First-principles data

Compound; Symmetry; System; Theory; Remark; Result
Hf5Si3N; P63/mcm; interstitial B; r2SCAN meta-GGA; -; "B–host binding energy for a single guest atom -1.77 eV; effective volume of one added boron atom 8.1 Å3; net cell magnetic moment change ΔM for one added B atom 0.00 Bohr magnetons"
Cd₅TeSe₄; #156; Bᵢ; r2SCAN+rVV10; may include the filling of a band, for that concentration alone; B–host binding energy for a single guest atom -3.70 eV
PdAs₂O₆; #162; Bᵢ; r2SCAN meta-GGA; -; "B–host binding energy for a single guest atom -0.59 eV; effective volume of one added boron atom 27.7 Å3; net cell magnetic moment change ΔM for one added B atom 2.97 Bohr magnetons"
Gd₃Ga₅O₁₂ garnet; -; Bᵢ; r2SCAN meta-GGA; may include the filling of a band; B–host binding energy for a single guest atom -3.94 eV
FeGa; #166; Bᵢ; r2SCAN meta-GGA; -; "B–host binding energy for a single guest atom -1.81 eV; effective volume of one added boron atom 7.2 Å3; net cell magnetic moment change ΔM for one added B atom -1.88 Bohr magnetons"
Fe₅Co; #65; Bᵢ; r2SCAN meta-GGA; -; "B–host binding energy for a single guest atom -0.92 eV; effective volume of one added boron atom 8.6 Å3; net cell magnetic moment change ΔM for one added B atom -1.32 Bohr magnetons"
Ti₅TaC₃; #12; Bᵢ; r2SCAN meta-GGA; -; "B–host binding energy for a single guest atom 0.10 eV; effective volume of one added boron atom 3.9 Å3; net cell magnetic moment change ΔM for one added B atom 0.00 Bohr magnetons"
Ti₂GeSi₃; #59; Bᵢ; r2SCAN meta-GGA; -; "B–host binding energy for a single guest atom -2.01 eV; effective volume of one added boron atom 12.7 Å3; net cell magnetic moment change ΔM for one added B atom 0.00 Bohr magnetons"
LaNi2ZnAl4; Immm; interstitial B; r2SCAN meta-GGA; -; "B–host binding energy for a single guest atom -1.07 eV; effective volume of one added boron atom 10.7 Å3; net cell magnetic moment change ΔM for one added B atom 0.00 Bohr magnetons"
MnP-type PdGe; Pnma; interstitial B; r2SCAN meta-GGA; -; "B–host binding energy for a single guest atom -2.53 eV; effective volume of one added boron atom 13.2 Å3; net cell magnetic moment change ΔM for one added B atom 0.00 Bohr magnetons"
Hf8C2O; C2/m; interstitial B; r2SCAN meta-GGA; -; "B–host binding energy for a single guest atom 0.41 eV; effective volume of one added boron atom 5.8 Å3; net cell magnetic moment change ΔM for one added B atom 0.00 Bohr magnetons"
In₂AlN₃; #36; Bᵢ; r2SCAN meta-GGA; may include the filling of a band; B–host binding energy for a single guest atom -3.22 eV
ThMg₁₅; #187; Bᵢ; r2SCAN meta-GGA; -; "B–host binding energy for a single guest atom -0.81 eV; effective volume of one added boron atom 11.0 Å3; net cell magnetic moment change ΔM for one added B atom 0.00 Bohr magnetons"
LaMg6Ga2; P4/mmm; interstitial B; r2SCAN meta-GGA; -; "B–host binding energy for a single guest atom -1.25 eV; effective volume of one added boron atom 10.2 Å3; net cell magnetic moment change ΔM for one added B atom 0.00 Bohr magnetons"
Hg2CdTe3; Cc; interstitial B; r2SCAN+rVV10; -; "B–host binding energy for a single guest atom -2.89 eV; effective volume of one added boron atom 4.9 Å3; net cell magnetic moment change ΔM for one added B atom 0.00 Bohr magnetons"
Pd3Te4; C2/m; interstitial B; r2SCAN meta-GGA; -; "B–host binding energy for a single guest atom -2.16 eV; effective volume of one added boron atom 13.2 Å3; net cell magnetic moment change ΔM for one added B atom 0.00 Bohr magnetons"
Y₅ZrN₆; #12; Bᵢ; r2SCAN meta-GGA; -; "B–host binding energy for a single guest atom -3.25 eV; effective volume of one added boron atom 15.5 Å3; net cell magnetic moment change ΔM for one added B atom 0.00 Bohr magnetons"
Hf₅N₄; #166; Bᵢ; r2SCAN meta-GGA; -; "B–host binding energy for a single guest atom 1.93 eV; effective volume of one added boron atom 6.6 Å3; net cell magnetic moment change ΔM for one added B atom 0.00 Bohr magnetons"
Co₃Pt₅; #65; Bᵢ; r2SCAN meta-GGA; -; "B–host binding energy for a single guest atom -0.18 eV; effective volume of one added boron atom 7.4 Å3; net cell magnetic moment change ΔM for one added B atom -1.04 Bohr magnetons"
HfZr₅C₆; #12; Bᵢ; r2SCAN meta-GGA; -; "B–host binding energy for a single guest atom -2.45 eV; effective volume of one added boron atom 7.4 Å3; net cell magnetic moment change ΔM for one added B atom 0.00 Bohr magnetons"
Zr₂Al₄C₅; #166; Bᵢ; r2SCAN meta-GGA; -; "B–host binding energy for a single guest atom 0.87 eV; effective volume of one added boron atom -0.3 Å3; net cell magnetic moment change ΔM for one added B atom 0.00 Bohr magnetons"
Ta₃W₅; #229; Bᵢ; r2SCAN meta-GGA; -; "B–host binding energy for a single guest atom -1.05 eV; effective volume of one added boron atom 9.9 Å3; net cell magnetic moment change ΔM for one added B atom 0.00 Bohr magnetons"
Zr₂TiN₂; #12; Bᵢ; r2SCAN meta-GGA; -; "B–host binding energy for a single guest atom 0.01 eV; effective volume of one added boron atom 6.4 Å3; net cell magnetic moment change ΔM for one added B atom 0.00 Bohr magnetons"
fluorite-type CoSi₂; -; Bᵢ; r2SCAN meta-GGA; with one Co atom pushed out of its site, with the framework broken; B–host binding energy for a single guest atom -1.51 eV